Simulation summary

[transition-state theory on r2SCAN+rVV10 (no better than guessing on published processes)] clean Ru(0001) vs. amorphous SiO2 with 4.1 OH/nm², initial uptake of (diisopropylamino)silane with no inhibitor, precursor at 10 Pa (remark: this method missed its lab check on sticking probabilities; first steps on ideal surfaces, not a film's selectivity; one patch of a glass that a learned potential made; the reference surface relaxed to a lower form; the slab has a lower form; this approach missed its lab check on selectivity; uptake on Ru(0001) may be too high): log10 of the uptake selectivity for Ru(0001) over SiO2 (ratio of rates) at 150 °C = 0.0, log10 of the uptake selectivity for Ru(0001) over SiO2 (ratio of rates) at 250 °C = 0.4, log10 of the uptake selectivity for Ru(0001) over SiO2 (ratio of rates) at 350 °C = 1.2